First-principles data

## rearranged form of bare monoclinic HfO2(001), then modified (O replaced by 2 Br: 0.9 per nm²), recoil ejection of HfBr from the surface, kick along the outward normal to the group HfBr as a whole with ligands that it shared with its neighbours, which has 4 Hf-O and 1 Hf-Br bonds to the surface and whose Hf lies 1.93 Å below the highest atom, 1.06 nm² cell at 0 K, one trajectory after a recoil of 22.05 eV, the departing fragment being the kicked atoms with any ligands that hung on them, less any that have broken away
r2SCAN molecular dynamics results
elevation gain of the departing fragment at 14.1 fs: 0.56 Å
elevation gain of the departing fragment at 27.67 fs: 1.07 Å
elevation gain of the departing fragment at 41.62 fs: 1.55 Å
elevation gain of the departing fragment at 58.37 fs: 2.07 Å
elevation gain of the departing fragment at 74.09 fs: 2.50 Å
elevation gain of the departing fragment at 94.82 fs: 3.01 Å

## initially bare Al(111), then modified (added F: 21.8 per nm²), recoil ejection of AlF from the surface, kick along the outward normal to the group AlF as a whole with ligands that it shared with its neighbours, which has 3 Al-Al, 5 Al-F and 1 F-Al bonds to the surface and whose Al lies 1.01 Å below the highest atom, 0.83 nm² cell at 0 K, one trajectory after a recoil of 12.74 eV, the departing fragment being the kicked atoms with any ligands that hung on them, less any that have broken away
r2SCAN molecular dynamics results
elevation gain of the departing fragment at 85.7 fs: 3.52 Å
elevation gain of the departing fragment at 111.96 fs: 4.02 Å
elevation gain of the departing fragment at 137.9 fs: 4.57 Å
elevation gain of the departing fragment at 163.4 fs: 5.01 Å
elevation gain of the departing fragment at 187.22 fs: 5.53 Å